{"compound": "Ta2W3Mn", "space_group": "R-3m, rhombohedral", "method": "WC", "net spin moment [μB/atom]": 0.26}
{"compound": "MgAl2O4", "space_group": "Cmcm", "system": "+2.25% uniaxial strain along [100]", "method": "rigid-ion Morse (force field)", "ΔE vs. the undeformed cell [meV/atom]": 5.439, "uniaxial tensile stress (negative in compression) [GPa]": 8.909}
{"compound": "SnGePb6", "space_group": "P3m1, trigonal", "method": "PET-MAD-S 1.6 (machine-learned potential)", "GH [GPa]": 12.68, "VRH Young's modulus [GPa]": 33.90, "elastic tensor component C11 [GPa]": 52.75, "elastic tensor component C12 [GPa]": 27.13, "elastic tensor component C13 [GPa]": 22.69, "elastic tensor component C33 [GPa]": 61.41}
{"compound": "Pd3Al", "space_group": "I4/mcm, tetragonal", "method": "r2SCAN+SOC", "enthalpy of formation [eV/atom]": -0.64}
{"compound": "NaSrInF6", "space_group": "P312, trigonal", "system": "same cell size and shape as NaSrGaF6", "method": "PBEsol", "remark": "without LO-TO splitting", "highest Γ-point phonon frequency [cm-1]": 520}
{"compound": "Ga2AlBSb4", "space_group": "I-42m, tetragonal", "method": "r2SCAN", "atomic volume [Å³/atom]": 25.9}
{"compound": "Ga4PAs2Sb", "space_group": "R3m, rhombohedral", "method": "MACE-MPA-0 (machine-learned potential)", "enthalpy of formation [eV/atom]": -0.28}
{"compound": "VNiGa", "space_group": "I4mm, tetragonal", "method": "MACE-MPA-0 (machine-learned potential)", "bulk elastic modulus [GPa]": 156}